Formula  Space group  Functional  Shear modulus (Hill average) [GPa]  Young's modulus (Hill average) [GPa]  Elastic constant C11 [GPa]  Elastic constant C12 [GPa]  Elastic constant C13 [GPa]  Elastic constant C33 [GPa]
BiSbS₃  R3m  PET-MAD-S 1.6+D3(BJ) (machine-learned potential)  21.09  53.71  85.80  30.80  24.03  45.95